Computed values

Task: estimate the mBEEF result for Cu2In2STe3 in C2.
Answer: hole effective mass mh* harmonically averaged over directions 0.357 m0

Q: What does r2SCAN meta-GGA give for Hg₃PbSe₂Te₂ in Cm (remark: doubtful)?
A: The hole effective mass mh* harmonically averaged over directions is 0.255 m0.

Q: What does r2SCAN meta-GGA give for PbHg₃S₃Te in Pmn2₁?
A: The hole effective mass mh* harmonically averaged over directions is 0.600 m0.

Task: estimate the rVV10 result for PtS2O8 in C2/m.
Answer: hole effective mass mh* harmonically averaged over directions 3.939 m0, arithmetic mean of the Voigt and Reuss shear moduli 10.24 GPa, isotropic Young's modulus in the Voigt–Reuss–Hill (VRH) scheme 26.57 GPa and VRH Poisson's ratio 0.297

Q: What does DFT (PBEsol) give for CaAl2SiGeO8 in P3 (remark: doubtful)?
A: The hole effective mass mh* harmonically averaged over directions is 5.452 m0.

Q: What does r2SCAN meta-GGA give for Pb₃SnCs₄Sb₄ in P3m1?
A: The hole effective mass mh* harmonically averaged over directions is 0.285 m0, the highest zone-center phonon frequency of the computed cell is 150.5 cm⁻¹ and the energy of mixing ΔE_mix (reference states: CsSnSb and CsPbSb, both in space group P3m1) is 0.653 meV/atom.

Task: estimate the HISS result for Ba2CrSbO6 in Fm-3m (remark: doubtful).
Answer: hole effective mass mh* harmonically averaged over directions 2.808 m0

Q: What does HISS give for Ga₂AgLiSe₄ in I4̄?
A: The hole effective mass mh* harmonically averaged over directions is 0.504 m0, the arithmetic mean of the Voigt and Reuss shear moduli is 21.15 GPa, the isotropic Young's modulus in the Voigt–Reuss–Hill (VRH) scheme is 55.51 GPa, the highest zone-center phonon frequency of the computed cell is 327.6 cm⁻¹, the energy of mixing ΔE_mix (reference states: AgGaSe₂ and LiGaSe₂, both in space group I4̄2d) is -1.226 meV/atom and the VRH Poisson's ratio is 0.312.

Q: What does DFT-LDA give for Al₄C₂SSe in I4̄?
A: The hole effective mass mh* harmonically averaged over directions is 0.439 m0.

Task: estimate the mBJ result for Cs₂Sr₂PBi in P4mm (remark: doubtful).
Answer: hole effective mass mh* harmonically averaged over directions 1.171 m0

Q: What does r2SCAN+rVV10 give for Sn₃SiO₈ in Immm?
A: The hole effective mass mh* harmonically averaged over directions is 1.392 m0.

Task: estimate the TASK result for Ga₂Sr₃O₆ in I4/mmm.
Answer: hole effective mass mh* harmonically averaged over directions 1.121 m0

Task: estimate the v2-sregTM result for AlNaS₂ in C2/c (remark: doubtful).
Answer: hole effective mass mh* harmonically averaged over directions 1.736 m0

Q: What does DFT (PBEsol) give for GaBF4 in I-42m?
A: The hole effective mass mh* harmonically averaged over directions is 3.100 m0, the arithmetic mean of the Voigt and Reuss shear moduli is 4.46 GPa, the isotropic Young's modulus in the Voigt–Reuss–Hill (VRH) scheme is 12.52 GPa, the single-crystal elastic constant C11 is 24.21 GPa and the single-crystal elastic constant C12 is 21.27 GPa.

Task: estimate the r2SCAN meta-GGA result for PdRb₂S₂ in Immm (remark: doubtful).
Answer: hole effective mass mh* harmonically averaged over directions 1.643 m0

Task: estimate the HLE16 result for CdCaSrTeO₆ in Cm (remark: doubtful).
Answer: hole effective mass mh* harmonically averaged over directions 3.173 m0